Calculated properties

Compound  Symmetry  Case  Method  Remark  Result
As2BaIrNi  I-4m2  neutral Ba-site vacancy, vs. pure elements, 25 atoms/cell  OFR2  doubtful: it includes the strain energy of another functional's geometry  formation enthalpy 2.7 eV
ordered PbSe0.5Te0.5(100) surface  P4/nmm  film 8.9 angstroms in thickness  HSE06  -  average nearest-neighbor distance ⟨d_NN⟩ 2.952 Å; film thickness (nucleus to nucleus) 7.314 Å; minimum atomic pair distance r_min 2.870 Å
C3Nb2Ta3Ti  P3m1  Mo dopant on a Ta site (site 1 of 3), substitution level 1/12  r2SCAN+D3(BJ)-ATM  -  density of states N(E) averaged over approximately E_F ± 0.4 eV 0.432 states/eV per atom
cobalt(II) tellurite (CoTeO3)  Pnma  (001) surface, film 10.5 angstroms in thickness  r2SCAN+rVV10  not the ground state  electron affinity 3.7 eV
Al2BiO8Sb  Cmmm  neutral Sb on the Al site, 24-site supercell  HSE06  -  computed E_LUMO − E_HOMO 0.000 eV
magnesium dioxide (MgO2)  Pa-3  Al dopant on a Mg site, substitution level 1/16  MACE-MPA-0 (machine-learned potential)  -  substitution energy -1.6 eV
Mo8Ta  I4/mmm  -  PBEsol  -  density of states N(E) averaged over approximately E_F ± 0.2 eV 0.555 states/eV per atom; shear modulus (VRH average) 124.8 GPa; E_Hill 325.0 GPa; c11 485.3 GPa; c12 168.3 GPa; c13 166.7 GPa
Ni7Zn3  C2/m  -  HISS  -  computed band gap 0.0 eV
Co8Nb2TaW  P3m1  vanadium dopant on a Nb site (next to 12 Co, 1 Nb and 3 W), substitution level 1/6  HSE06  -  density of states N(E) averaged over approximately E_F ± 0.4 eV 0.809 states/eV per atom
Mg5Pd  P4/mmm  neutral Mg-site vacancy (site 2 of 3), 24-site supercell  r²SCAN  -  mean radial shift ⟨Δr⟩ of the defect's first neighbours (negative if inward) -0.063 Å; largest atomic shift in the host crystal 0.193 Å
CSScY(11-20) surface  R3m  film 3.6 angstroms in thickness  r²SCAN  -  electron affinity 1.9 eV
BaIn6Zn  P4/mmm  neutral Ba self-interstitial, vs. pure elements, 32 atoms/cell  LDA  doubtful: it includes the strain energy of another functional's geometry  formation enthalpy 0.4 eV
BaSr2Zn4(100) surface  Immm  film 11.0 angstroms in thickness  PBEsol  -  density of states N(E) averaged over approximately E_F ± 0.2 eV 0.907 states/eV per atom
Nb2Si6Ti  C222  -  r²SCAN  -  density 5.164 g/cc; average nearest-neighbor distance ⟨d_NN⟩ 2.564 Å; length of lattice vector a 4.757 Å; cell length b 8.270 Å; c-axis lattice parameter 6.574 Å; mean separation ⟨d⟩ between silicon and its 10 closest neighbors 2.684 Å
HfSi6TaZr  P2  Pb dopant on a Ta site, substitution level 1/4  TM  doubtful: it includes the strain energy of another functional's geometry  substitution energy 4.8 eV
Ga4N2PSb  Pmm2  neutral Ga on the Sb site, vs. pure elements, 32 atoms/cell  HSE06  doubtful: it includes the strain energy of another functional's geometry  formation enthalpy -1.2 eV